[GGA-PBEsol] AuRh2Hf2(100) slab (space group P4/mbm), 11.0 Å film: calculated VBM–CBM gap = 0.00 eV
[HSE] Rb2MgCl2Br2 (space group I4/mmm), (100) surface, 12.5 Å film: calculated VBM–CBM gap = 4.89 eV
[HSE12s] Bi2Sb4Se3Te6 (space group Cm), free-standing 2D crystal, 1 layer: calculated VBM–CBM gap = 1.06 eV
[HSE] ZnCd2S2Te (space group Imm2): calculated VBM–CBM gap = 1.41 eV
[r²SCAN] Au2InSb(11-20) slab (space group R-3m), 8.3 Å film: calculated VBM–CBM gap = 0.00 eV
[HSE] K2CdGeSe4 (space group I-42m), (001) surface, 16.9 Å film: calculated VBM–CBM gap = 0.60 eV
[sX-LDA] Sc2SbBi(010) slab (space group Pbcm), 10.8 Å film: calculated VBM–CBM gap = 0.00 eV
[r²SCAN] Ga3Al5In4P6As6 (space group P1): calculated VBM–CBM gap = 1.09 eV
[HSE] Pd2Mo(100) slab (space group Cmcm), 12.3 Å film: calculated VBM–CBM gap = 0.00 eV
[HSE03] CuRh3(100) slab (space group I4/mmm), 3.7 Å film: calculated VBM–CBM gap = 0.00 eV
[r²SCAN] Zn4CdSe3Te2(010) slab (space group Imm2), 4.2 Å film: calculated VBM–CBM gap = 2.07 eV
[vdW-DF3-opt1] CoLa4Te2 (space group I4/mmm): calculated VBM–CBM gap = 0.00 eV
[HSE] Ir3Si(101) slab (space group I4/mcm), 4.4 Å film: calculated VBM–CBM gap = 0.00 eV
[HSE] Ga5N2PAs2(11-20) slab (space group R3m), 7.3 Å film: calculated VBM–CBM gap = 1.67 eV
[DD-r2SCANH] Sn6B3O9BrCl2 (space group R3): calculated VBM–CBM gap = 4.22 eV
[HSE] CuAg3(10-10) slab (space group R-3m), 8.1 Å film: calculated VBM–CBM gap = 0.00 eV